Computed values

amorphous oxide of In and Zn in the atomic ratio 1:3, H atom (neighbours Zn at 1.61 Å (which has 3 O), Zn at 1.66 Å (2 O); nearest O at 2.56 and 2.63 Å) at an O vacancy holding one H (charge 0; as H on metal; the missing O was bonded to 1 In and 3 Zn; nearest metals Zn at 1.6 Å, In at 2.1 Å, Zn at 2.1 Å, Zn at 2.1 Å and Zn at 3.1 Å); LAK on r²SCAN geometries (remark: not checked against measurements; a learned potential made the glass; it may ionize in a larger cell; this form is never the stable one in HSE06); isotropic ¹H HFCC: 155 MHz; ¹H hyperfine interaction along the principal axis of weakest coupling: 152 MHz; A_mid(¹H) (hyperfine principal value of intermediate magnitude): 154 MHz; ¹H HFCC (largest-magnitude principal component): 158 MHz
α-gallium mononitride, defect pair of substitutional S on the N site and a Ga vacancy, charge -1, spin 1/2, about C1 symmetry, nucleus: N with 3 Ga at 1.93 to 1.94 Å, with the most spin; PBEsol on HSE06 geometries; ¹⁴N isotropic hyperfine coupling constant: 22.2 MHz; ¹⁴N dipolar HFCC A_dip (A∥ = A_iso + 2A_dip): 27.7 MHz; ¹⁴N NQCC: 2.06 MHz; atomic spin population (Voronoi partitioning): 0.608 electrons
bixbyite diindium trioxide, defect pair of substitutional Mg on the In site and substitutional N on the O site, charge +2, spin 1, on the In site with 6 O at a mean 2.19 Å, about C1 symmetry, nucleus: N with 1 O at 1.26 Å, 1 Mg at 2.33 Å and 2 In at 2.51 to 2.55 Å, part of the defect and with the most spin; PBEsol on HSE06 geometries; ¹⁴N isotropic hyperfine coupling constant: 12.3 MHz; ¹⁴N dipolar HFCC A_dip (A∥ = A_iso + 2A_dip): -15.5 MHz; ¹⁴N NQCC: 2.01 MHz; atomic spin population (Voronoi partitioning): 1.143 electrons
hafnium zirconate [Pc], substitutional Zn on the Hf site, total magnetization (μB): 1 for q = -1, 0 for q = -2; hybrid DFT (HSE06) (remark: one charge is never the lowest (negative U); such energies were too low in their lab check); vertical emission energy for radiative electron capture at charge state -1: 3.20 eV
2×1-reconstructed Si(100) with each dimer atom terminated by one H, reaction Si-H* + Sb(NMe2)3 → Si-Sb(NMe2)2* + HNMe2 (ligand exchange on a hydrogen-ended surface), cell cross-section 1.18 nm² parallel to the surface; ωB97M-V//r²SCAN+rVV10 (remark: not checked against measurements); adsorption energy before reaction (negative if bound): -0.79 eV; reaction energy ΔE, separated reactants → separated products: -0.76 eV; ΔE_rxn from the separated reactants to the adsorbed products, prior to desorption: -0.51 eV
amorphous In-Ga-Zn oxide (In:Ga:Zn = 1:2:1), Ga atom (neighbours O at 1.86, 1.87 and 1.90 Å; H at 1.56 Å; nearest metal Ga at 2.99 Å; 1.56 Å from the defect) at interstitial H (charge -1; as H on metal; nearest metals Ga at 1.6 Å, Zn at 2.2 Å, Zn at 2.6 Å, Ga at 3.1 Å and Ga at 3.2 Å); LAK ΔSCF on r²SCAN geometries (remark: not checked against measurements; a learned potential made the glass; usually not the lowest form at this charge; includes a lasting rearrangement of the glass; without the cell's charged background, about 0.2 eV higher per unit of positive charge); Ga 2p XPS binding energy shift vs. the mean over Ga atoms in the defect-free film: -0.21 eV
hafnon (hafnium(IV) silicate), defect pair of substitutional F on the O site and an O vacancy, charge +3, atom: O with 2 Si at 1.70 to 1.72 Å and 2 Hf at 2.35 to 2.52 Å, 1.7 Å from the defect; HSE06 ΔSCF on r²SCAN geometries (remark: such values missed their lab check); O 1s core-level binding energy shift from the defect-free crystal: 3.00 eV
the reaction Ni(iPr-dad)2(g) + 25 O3(g) → Ni(s) + 12 CO2(g) + 4 HCN(g) + 13 H2(g) + 25 O2(g) + H2O(g), iPr-dad: 1,4-diisopropyl-1,4-diazabutadiene; ωB97M(2) with measured sublimation enthalpies (remark: the same calculation in ωB97M-V missed its lab check); ΔH_298K for the reaction: -91.06 eV